With MS2, we obtain for monoclinic Zr₄V₄W₃Re [C2/m] (+2% uniaxial strain along [100]) (remark: doubtful) a near-Fermi-level density of states (DOS, window half-width ≈ 0.4 eV) of 0.943 states/eV per atom.